[hybrid DFT (HSE06)] 2H-MoS2 [P63/mmc], Ce on Mo's site, with the pure elements as reservoirs (remark: a hybrid suits this metal reservoir poorly; not checked against measurements): defect formation enthalpy with the Fermi energy at midgap = 0.10 eV, most stable charge state with the Fermi level at midgap = -1 e
[hybrid DFT (HSE06)] monoclinic As2Se3 [P21/c], Ba on As's site, on the 4e site with 3 Se neighbours at a mean 2.42 Å, with the pure elements as reservoirs (remark: not checked against measurements): defect formation enthalpy with the Fermi energy at midgap = -2.95 eV, most stable charge state with the Fermi level at midgap = -1 e, E_f(q = +1, E_F = E_VBM) = -3.85 eV, E_f(q = -1, E_F = E_VBM) = -1.94 eV
[rev-vdW-DF2 with HSE06 band edges] yttrium aluminum garnet (Y3Al5O12), lead dopant on an aluminum site, at the 16a Wyckoff position, CN = 6 (O), d_avg = 1.92 Å, Δμ_i = 0 for all exchanged species, referenced to the pure elements (remark: not checked against measurements): defect formation enthalpy with the Fermi energy at midgap = 7.41 eV, most stable charge state with the Fermi level at midgap = 1 e
[hybrid DFT (HSE06)] rhombohedral barium titanium oxide [R3m, no. 160], magnesium interstitial, μ_i = μ_i(pure element) for every species (remark: a lower state may be missing; not checked against measurements): defect formation enthalpy with the Fermi energy at midgap = 0.18 eV, most stable charge state with the Fermi level at midgap = 2 e, E_f(q = +2, E_F = E_VBM) = -3.98 eV
[hybrid DFT (HSE06)] Ga3AlP4 [P-43m, no. 215], bismuth dopant on a phosphorus site, atomically ordered alloy, each species in equilibrium with its pure elemental phase (remark: not checked against measurements): defect formation enthalpy with the Fermi energy at midgap = 1.95 eV, most stable charge state with the Fermi level at midgap = 0.00 e, E_f(q = 0, E_F = E_VBM) = 1.95 eV
[hybrid DFT (HSE06)] monoclinic arsenic(III) telluride, nickel dopant on an arsenic site, Wyckoff letter i, multiplicity 4, first shell of 6 Te, mean neighbour distance 2.88 Å, atoms exchanged with the pure elements (remark: a hybrid suits this metal reservoir poorly; not checked against measurements): defect formation enthalpy with the Fermi energy at midgap = -0.71 eV, most stable charge state with the Fermi level at midgap = -1 e, E_f(q = +1, E_F = E_VBM) = -0.49 eV, E_f(q = 0, E_F = E_VBM) = -0.46 eV, E_f(q = -1, E_F = E_VBM) = -0.34 eV
[rev-vdW-DF2 with HSE06 band edges] rutile magnesium difluoride, tungsten interstitial, μ_i = μ_i(pure element) for every species (remark: a lower state may be missing; an unsure finite-size correction; not checked against measurements): defect formation enthalpy with the Fermi energy at midgap = 7.69 eV, most stable charge state with the Fermi level at midgap = 3 e
[rev-vdW-DF2 with HSE06 band edges] tellurantimony (antimony tritelluride), gold interstitial, μ_i = μ_i(pure element) for every species (remark: an unsure finite-size correction; a lower state may be missing; not checked against measurements): defect formation enthalpy with the Fermi energy at midgap = 1.00 eV, most stable charge state with the Fermi level at midgap = 1 e